Simulation summary

With HSE06 hybrid DFT, we obtain for neutral palladium on the silver site (PdAg) in PdAu9Ag2 (P4/mmm) (24-atom cell, from the pure elements) (remark: doubtful: it includes the strain energy of another functional's geometry) an E_f of -0.34 eV.

With r2SCAN meta-GGA, we obtain for ZrNb3CN3 (P3m1) a cell length a of 3.052 angstrom, a unit cell dimension c of 11.01 angstrom, a crystallographic density D_x of 7.926 g/cm³, a mean distance to the closest neighbouring atom of 2.217 angstrom and a closest atom–atom distance of 2.206 angstrom.

Calculations on Ti substituting for Cd in wurtzite CdSe (P63mc) (5.56% Ti) with BEEF-vdW (remark: doubtful: the moment doesn't fit the electron count, so bands are partly filled on this k-mesh) yield a net magnetic moment of the simulation cell (spin only) of 1.752 μ_B and a largest single-site spin moment (m_max) of 1.364 μ_B.

Calculations on Ga substituting for Si (site 2 of 3) in SiC (C2) (1 in 15) with r2SCAN meta-GGA (remark: doubtful: two programs disagree under PBEsol) yield a ΔE_sub of -0.59 eV.

With HSE06 hybrid DFT, we obtain for LaPtGe3(110) surface (P2/m) (12.0 Å film) a density of states within about 0.2 eV of the Fermi energy of 0.270 states/eV per atom.

Calculations on a substitutional silicon impurity at the gallium site (SiGa) in Ag2GaAlO4 (I-4) (1 in 4) with r2SCAN meta-GGA yield a cell length a of 5.059 angstrom, a unit cell dimension c of 8.126 angstrom, an average of the 4 shortest interatomic distances from the doping site of 1.633 angstrom and a relative change in mean atomic volume of -0.633 %.

Calculations on the (100) facet of nickel disulfide (NiS2) (Pnnm) (4.5 Å film) with HSE06 hybrid DFT yield a density of states within about 0.2 eV of the Fermi energy of 0.651 states/eV per atom.

Calculations on a substitutional hafnium impurity at the niobium site (HfNb) in TiNbAl2 (P4/mmm) (1 in 8) with HSE06 hybrid DFT yield a ΔE_sub of 0.15 eV.